Calculated properties

When orthorhombic VWMoGe₆ (Fmm2, No. 42) is calculated with DFT (r2SCAN), the mean density of states in a window of roughly ±0.2 eV centred on E_F is 0.366 states/eV per atom.